DFT results

formula & symmetry & case & method & remark & lowest eigenvalue of the saddle-point elastic dipole tensor relative to the orientation-averaged ground state (positive for lattice expansion) [eV] & middle principal value of the elastic dipole difference between the transition state and the orientational average of the ground state, positive for expansion [eV] & highest principal value of the activation elastic dipole tensor (saddle point minus orientation-averaged ground state, positive for expansion) [eV] \\
\hline
cubic boron arsenide & #216 & Cr diffusing interstitially, path: the lowest for long-range travel, charge +1 & hybrid DFT (HSE06) & not checked against measurements & -4.1 & 8.2 & 8.2 \\
monoclinic ZrO2 & P21/c & Ge migration by the interstitial mechanism, path: the lowest for long-range travel within one plane, charge 0 & DFT (PBEsol) & a rival form or path lies close; not checked against measurements & -0.9 & 4.7 & 27.2 \\
3C-silicon carbide & - & Mo diffusing interstitially, path: the lowest for long-range travel, charge +1 & DFT (r2SCAN) & not checked against measurements & -2.6 & -1.7 & 5.2 \\
alpha-quartz germanium dioxide & #152 & Pd diffusing interstitially, path: the lowest for long-range travel along one line, charge +2 & DFT (PBEsol) & a rival form or path lies close; not checked against measurements & 0.8 & 1.3 & 5.5 \\